Simulation summary

crystal & space group & method & formation energy per atom [eV/atom] & expt. \\
\hline
rock-salt tantalum(IV) carbide & - & PBE+D3 & -0.65 & formation enthalpy = -34.2 kcal/mol (NaCl type, 298 K) \\
beta-magnesium molybdate & C2/m, No. 12 & DFT (PBE) & -2.32 & formation enthalpy = -329.9 kcal/mol (298 K) \\
zabuyelite (dilithium carbonate) & - & rVV10 & -2.02 & formation enthalpy = -1215.9 kJ/mol (298 K) \\
FeSiO3 & Pbca & HSEsol & -2.43 & formation enthalpy = -2390.4 kJ/mol for Fe2Si2O6 (ferrosilite, 298 K) \\
ZnSb2O6 & P42/mnm & BLYP & -1.31 & - \\
Ga4SnS7 & Pc, No. 7 & OFR2 & -0.70 & - \\
Li2CdGeS4 & Pmn21, No. 31 & DFT (PBEsol) & -0.86 & - \\
GaV4S8 & F-43m, No. 216 & rev-vdW-DF2 & -1.01 & - \\
L21 Ru2TiSi & - & vdW-DF3-opt2 & -0.87 & - \\
PrPt & Pnma & PBE+D3 & -1.04 & PrPt (Cmcm): formation enthalpy = -206.9 kJ/mol (298 K, high temperature calorimetry) \\
V2GeC & P63/mmc & DFT-LDA & -0.59 & - \\
BaEu2ZnO5 & Pnma & HSE06+D3 & -2.74 & - \\